In the lab, NiSi (Pnma) shows a work function of 4.82 eV. Calculations on the (010) surface of MnP-type NiSi (space group Pnma) (10.2 Å film) with PBE yield a work function Φ of 4.8 eV.
Calculations on the (11-20) surface of WMoN2 (space group P3m1) (4.4 Å film) with r2SCAN+rVV10 yield a density of states within about 0.2 eV of the Fermi energy of 0.382 states/eV per atom.
With LDA, we obtain for a freestanding sheet of 2H-WTe2 (1 ML) an ionization potential of 4.9 eV.
Calculations on the (110) surface of Pb2SSe (space group P4/mmm) (12.0 Å film) with PBEsol yield an ionization potential of 4.4 eV.
With PBE, we obtain for the point defect Bi_Te (next to 3 Nb) in hexagonal NbWTe4 (space group No. 187) (1 in every 16 substituted) a density of states within about 0.4 eV of the Fermi energy of 0.460 states/eV per atom.
With r2SCAN+rVV10, we obtain for monoclinic NbWS4 (space group No. 8) a density of states within about 0.2 eV of the Fermi energy of 0.419 states/eV per atom.
Experiment gives Al (fcc, Fm-3m) a mean surface energy of 1.14 J/m². With PET-MAD-S 1.6 (machine-learned potential), we obtain for a fcc Al(111) slab (film thickness 18.7 Å) a specific surface energy of 1.0 J m-2.
Calculations on a monoclinic KSbS2(001) slab (space group No. 15) (film thickness 14.8 Å) with LDA (remark: doubtful: it includes the strain energy of another functional's geometry) yield a specific surface energy of 0.2 J m-2.
With PET-OMAD-S (machine-learned potential), we obtain for a rhombohedral ordered In0.6Ga0.4P0.4As0.6(11-20) slab (space group No. 160) (film thickness 6.2 Å) a specific surface energy of 0.6 J m-2.
Calculations on a neutral Ta vacancy in TaNbO5 (space group Cm) (28-atom cell, from the pure elements) with PBE yield a formation enthalpy of 13.3 eV.
Calculations on an orthorhombic ordered CdS0.5Se0.5(100) slab (space group No. 31) (film thickness 8.3 Å) with PBE yield a theoretical band gap of 1.8 eV.
With LDA, we obtain for a freestanding sheet of monoclinic TiSnPtSe6 (space group No. 8) (number of layers: 3) an electron affinity of 5.2 eV.